DFT results

Within r2SCAN+rVV10, the reaction C7H5O* + H2O → benzaldehyde + OH* at a full inhibitor layer of benzaldehyde (bound by benzaldehyde → C7H5O* + ½ H2; 2.0 per nm²) on bare W(110) (1.48 nm² cell) (remark: this method missed its lab check on layers' densities and losses; includes a rearrangement of the surface) is found to have a surface reaction barrier starting from the adsorbed state of 0.50 eV.
The reaction C2H5O* + H2 → EtOH + H* at a full inhibitor layer of ethanol (bound by EtOH → C2H5O* + ½ H2; 4.7 per nm²) on bare Cu(111) (1.48 nm² cell) was studied in optB88-vdW//r2SCAN+rVV10 (remark: r2SCAN+rVV10 missed its lab check on layers' densities and losses), where its surface reaction barrier starting from the adsorbed state equals 0.57 eV, its ΔE‡ relative to the separated reactants equals 0.51 eV, its ΔE_rxn (separated reactants → adsorbed products) equals -0.33 eV, its reaction energy between isolated reactants and isolated products equals 0.25 eV and its ΔE_des (gaseous product) equals 0.58 eV.
The etch step (*O)2SiF2 + CF4(g) → (*O)SiF3 + *OCF3 (CF4 breaking the Si-O back bond) on F-terminated α-quartz SiO2(0001) (9.7 F/nm²) (1.44 nm² slab model) was studied in rev-vdW-DF2//r2SCAN+rVV10 (remark: r2SCAN+rVV10 missed its lab check on barriers), where its E_act (adsorbed reactants → TS) equals 3.74 eV, its saddle-point energy relative to the separated-reactant asymptote equals 3.60 eV, its energy barrier for the reverse reaction equals 1.96 eV and its overall activation energy (maximum energy increase from any state to any subsequent state) equals 3.74 eV.
Within r2SCAN+rVV10, the etch step (*Si)GeH3 + H(g) → *Si• + GeH4(g) (H• breaking the last Ge-Si back bond, from the Ge side) on H-Si(111) surface with each top Si atom singly terminated (1.15 nm² slab model) (remark: this method missed its lab check on barriers; no saddle was found; semilocal DFT tends to lower or remove radicals' barriers) is found to have a reaction barrier relative to the initial structure of the pathway of 0.00 eV and an overall barrier height (greatest energy of any state above any preceding one, desorption steps included) of 0.18 eV.
Within HSE06-D3(BJ)//r2SCAN+rVV10, the reaction O-H* + Ti(NMe2)4 → O-Ti(NMe2)3* + HNMe2 (Ti(NMe2)4 = tetrakis(dimethylamido)titanium) on non-crystalline Al2O3 with 7.2 surface OH groups per square nanometer (slab cell with a surface area of 1.11 nm²) (remark: r2SCAN+rVV10 missed its lab check on barriers; one patch of a glass that a learned potential made; other bonds change too; the slab has a lower form) is found to have a surface reaction barrier starting from the adsorbed state of 0.38 eV and a ΔE‡ relative to the separated reactants of -1.19 eV.
Within HSE06-D3(BJ)//r2SCAN+rVV10, the reaction OH* + H2 → H* + H2O on model native oxide of W: a-WO3, 4.1 OH nm⁻² (slab cell with a surface area of 1.46 nm²) (remark: r2SCAN+rVV10 missed its lab check on barriers; from a constrained structure, not a true saddle; one patch of a glass that a learned potential made) is found to have a surface reaction barrier starting from the adsorbed state of 1.66 eV and a ΔE‡ relative to the separated reactants of 1.53 eV.
The etch step (*Ge)2(*GeH)GeH + HCl(g) → (*Ge)2GeHCl + *GeH2 (HCl breaking the Ge-Ge dimer bond) on Ge(100)(2×1) with two H atoms per dimer (one on each Ge) (1.28 nm² slab model) was studied in r2SCAN+rVV10 (remark: this method missed its lab check on barriers; a lower path may exist), where its E_act (adsorbed reactants → TS) equals 1.36 eV, its saddle-point energy relative to the separated-reactant asymptote equals 1.20 eV, its energy barrier for the reverse reaction equals 1.76 eV and its overall activation energy (maximum energy increase from any state to any subsequent state) equals 1.36 eV.
The reaction N-SiH2I* + NH2 → N-SiHI* + NH3 (hydrogen abstraction by a radical; following N-H* + SiH2I2 → N-SiH2I* + HI; the grafted Si is bonded to one NH of the surface) on β-Si3N4(0001) surface with 6.0 NH2/nm² and 6.0 NH/nm² (lateral cell size 1.50 nm²) was studied in r2SCAN+rVV10 (remark: not checked against measurements), where its E_act (adsorbed reactants → TS) equals 0.08 eV, its saddle-point energy relative to the reactant asymptote equals -0.17 eV, its transition-state energy relative to the adsorbed products equals 1.07 eV and its overall kinetic barrier (largest E_later − E_earlier over all pairs of states, counting desorption) equals 0.32 eV.
Within r2SCAN on r2SCAN+rVV10 geometries, the reaction Si-Si + H2O → Si-OH + H-Si of one molecule with one Si-Si bond in amorphous hydrogenated silicon with 10 at.% hydrogen content (simulated as H12Si108) (scission of a representative 2.35 Å Si–Si bond, attacked end attached to 4 Si, leaving end to 4 Si at 98°, 100° and 102° relative to the scissile bond) (remark: barely checked against measurements; a learned potential made the glass; other bonds change too; probably about 0.2 eV too low, to judge by coupled cluster on molecules; the highest of 3 saddles) is found to have a barrier height from the molecule's lowest-energy configuration adjacent to the bond of 0.90 eV.
The reaction P-O + H2O → P-OH + H-O of one molecule with one P-O bond in PSG with a cation fraction P/(P + Si) of 1/9 (model Si32P4O74) (arithmetic mean across 3 typical bonds) was studied in rev-vdW-DF2 on r2SCAN+rVV10 geometries (remark: barely checked against measurements; the glass is a bond-switching model; probably about 0.2 eV too low, to judge by coupled cluster on molecules; the H passes by way of another atom; at some sites a higher saddle may lie on the way; at some sites it includes the molecule's move from another atom, where it may react more easily), where its barrier height from the molecule's lowest-energy configuration adjacent to the bond equals 1.57 eV.
Within HSE06-D3(BJ)//r2SCAN+rVV10, the reaction SiH2Cl* → SiHCl* + H* (decomposition of an adsorbed fragment; the group's H moves to a surface Si atom that is three or more bonds from its site, and its Si atom bonds to a surface Ge atom that is two bonds from its site) at the two atoms of one dimer (Si-SiH2Cl and Si-Cl) on otherwise clean Si(001)-2×1 with one Ge atom at the nearest like top-layer site not bonded to the site (lateral cell area of 2.36 nm²) (remark: r2SCAN+rVV10 missed its lab check on barriers; a bare dimer is flat rather than buckled in some state; a spin crossing wasn't calculated; a structure isn't fully relaxed) is found to have an E_act of 0.98 eV and an activation energy for the back reaction of 1.37 eV.
The reaction Hf(NEtMe)4 → Hf(NEtMe)3* + NEtMe* (Hf(NEtMe)4 = tetrakis(ethylmethylamido)hafnium) on pristine Mo(110) (slab cell with a surface area of 1.12 nm²) was studied in optB88-vdW//r2SCAN+rVV10 (remark: r2SCAN+rVV10 missed its lab check on barriers; an unconfirmed saddle; crowded by its periodic images), where its surface reaction barrier starting from the adsorbed state equals 0.60 eV and its ΔE‡ relative to the separated reactants equals -2.62 eV.